1. [HfCl3(OH)3]²⁻(aq), octahedral, singlet: ωB97M-V/SMD//B3LYP-D4 with no outer waters smallest Hf–Cl Wiberg bond index (WBI) 0.56, largest Hf–Cl Wiberg bond order 0.57, Hf–OH Wiberg bond index 0.77